1. otherwise unpassivated Si(001)-(2×1) with Ge in the topmost layer, reaction GeH2* → Ge* + H2(g) (elimination from an adsorbed fragment; the group's H leaves with one of its own H atoms) bridging the two atoms of one dimer (Ge and Ge), lateral cell area of 2.36 nm²: rev-vdW-DF2//r2SCAN+rVV10 (remark: not checked against measurements; the surface rearranged as it relaxed) activation energy barrier (E_a) 0.90 eV, E_a,rev (from adsorbed products) 0.67 eV
2. clean Si(001)-2×1, strained by +1.5% in its plane, reaction C (adatom) + Si (top layer) → C (top layer) + Si (adatom) (an adatom's exchange into the top layer), 2.44 nm² cell: r2SCAN+rVV10 (remark: not checked against measurements; a bare dimer is flat rather than buckled in some state; on this stretched face a flat dimer may be lower) reaction barrier referenced to the starting point of the path 1.01 eV, reverse barrier 1.40 eV, energetic span δE, max(E_j − E_i) with state j after state i 1.01 eV
3. clean Si(001)-2×1, reaction C2H2(g) → C2H2* (addition to dangling bonds; one C atom bonds to each site) at neighbouring atoms of two dimers in one row (bare Si and bare Si), 2.36 nm² cell: HSE06-D3(BJ)//r2SCAN+rVV10 (remark: r2SCAN+rVV10 missed its lab check on barriers; a barrierless path may exist; a higher saddle may lie on the way; a state with two lone dangling bonds may have a lower, spin-polarized form; other bonds change too; the saddle may be that of another motion) reaction barrier referenced to the starting point of the path 0.80 eV, E_TS − E(separated reactants) -0.49 eV, reverse barrier 2.43 eV
4. non-crystalline Al2O3 with 7.2 surface OH groups per square nanometer, reaction C3H7O* + H2 → iPrOH + H* at a full inhibitor layer of isopropanol (bound by iPrOH + OH* → C3H7O* + H2O; 3.6 per nm²), slab cell with a surface area of 1.11 nm²: HSE06-D3(BJ)//r2SCAN+rVV10 (remark: r2SCAN+rVV10 missed its lab check on layers' densities and losses; one patch of a glass that a learned potential made; the slab has a lower form) barrier height measured from the adsorbed state 1.58 eV, energy of the transition state with respect to the separated reactants 1.47 eV, reaction energy from the separated reactants to the adsorbed products 1.37 eV, E(separated products) − E(separated reactants) 2.30 eV, reaction energy for desorption of the gaseous product 0.93 eV